First-principles data

Compound & Symmetry & Case & Method & Remark & Result \\
\hline
AgSe & F-43m & neutral Ag antisite on the Se site, 32-atom supercell & PBE+D4 & - & density of states within about 0.4 eV of the Fermi level 0.726 states/eV per atom \\
Fe3InC & Pm-3m & - & DFT-PBE & - & density of states within about 0.4 eV of the Fermi level 0.943 states/eV per atom; spin polarisation near the Fermi level -27.98 %; largest spin moment on one atom 1.323 μB \\
MnP-type PtSi & - & - & DFT-PBE & - & density of states within about 0.4 eV of the Fermi level 0.240 states/eV per atom \\
CeCo2Si2 & I4/mmm & Ce-site Y, 1/5 substitution & DFT-r2SCAN & - & density of states within about 0.4 eV of the Fermi level 0.939 states/eV per atom \\
C5Hf2Ta3 & C2/m & - & DFT-PBE & - & density of states within about 0.4 eV of the Fermi level 0.259 states/eV per atom \\
As2Cl2NbV & P2/m & Nb-site Ru, 1/4 substitution & DFT-r2SCAN & - & density of states within about 0.4 eV of the Fermi level 0.402 states/eV per atom; net spin moment of the cell 0.000 μB; largest spin moment on one atom 1.600 μB \\
IrMn2Pd & C2/m & - & DFT-PBEsol & - & density of states within about 0.4 eV of the Fermi level 0.991 states/eV per atom; largest spin moment on one atom 3.007 μB \\
NiPdSi & P31m & Si-site Sn (next to 3 Ni and 6 Pd), 1/9 substitution & DFT-r2SCAN & - & density of states within about 0.4 eV of the Fermi level 0.234 states/eV per atom \\
CoFe3MnNi3 & P-4m2 & - & DFT-PBE & - & density of states within about 0.4 eV of the Fermi level 1.118 states/eV per atom; spin polarisation near the Fermi level -34.24 %; largest spin moment on one atom 2.790 μB \\
Al5CuNbTi & P4/mmm & - & optB88-vdW & - & density of states within about 0.4 eV of the Fermi level 0.708 states/eV per atom \\
Fe2Pd3Pt3 & Fmm2 & - & DFT-r2SCAN & - & density of states within about 0.4 eV of the Fermi level 0.730 states/eV per atom; spin polarisation near the Fermi level -27.38 %; largest spin moment on one atom 3.467 μB \\
SSe3TaW & P3m1 & W-site Sb, 1/4 substitution & DFT-r2SCAN & - & density of states within about 0.4 eV of the Fermi level 0.434 states/eV per atom \\
MoSi4W & P21/m & neutral Si vacancy (next to 3 Mo, 5 Si and 2 W), 24-atom supercell & DFT (LDA) & - & density of states within about 0.4 eV of the Fermi level 0.387 states/eV per atom \\
C2GeSi2Sn & Cm & Si-site Sb, 1/10 substitution & DFT-PBE & - & density of states within about 0.4 eV of the Fermi level 0.248 states/eV per atom \\
AgAl4Ni2Ru & R-3m & Al-site Si (next to 1 Ag, 6 Al, 4 Ni and 3 Ru), x_Si = 25% & PBE+D2 & - & density of states within about 0.4 eV of the Fermi level 0.341 states/eV per atom \\
Nb6PbSn & Pm-3 & - & DFT-PBEsol & doubtful & density of states within about 0.4 eV of the Fermi level 1.024 states/eV per atom \\